DFT results

Within hybrid DFT (HSE06), KLi2P in Fm-3m (remark: doubtful) is found to have an average electron effective mass of 0.53 mₑ. CaPbTi2O6 in Pmm2 was studied in DFT (PBEsol) (remark: doubtful), where its average electron effective mass equals 0.85 mₑ. Hf3SSe5 in P3m1 was studied in rVV10, where its average electron effective mass equals 0.49 mₑ. Within DFT (r2SCAN), Rb2PdSSe in Imm2 is found to have an average electron effective mass of 0.73 mₑ.